crystal	symmetry	system	method	V/N [A^3/atom]
monoclinic AlGa2SbAs2	Cm	biaxial ε∥ = +2%, (001) plane	PET-MAD-S 1.6 (machine-learned potential)	25